## IrCS4 in P2_1/c, No. 14, -1.5% uniaxial strain along [100]
PET-MAD-S 1.6 (machine-learned potential) results
strain energy E_s: 1.593 meV atom⁻¹
uniaxial stress (tension positive): -1.863 GPa

## ordered Hf0.25Ti0.75O2 in Immm, No. 71, +2% uniaxial strain along [010]
DFT (PBE) results
strain energy E_s: 4.863 meV atom⁻¹
uniaxial stress (tension positive): 7.017 GPa

## Zn2SiO4 phase II, -3% biaxial strain in the (001) plane, other dimensions held
rigid-ion Morse (force field) results
strain energy E_s: 18.67 meV atom⁻¹
average of the two in-plane principal stresses (tension taken as positive): -9.163 GPa

## Bi4AsO4Br in C2/m, -3% uniaxial strain along [100]
SevenNet-0 (machine-learned potential) results
strain energy E_s: 3.512 meV atom⁻¹
uniaxial stress (tension positive): -1.844 GPa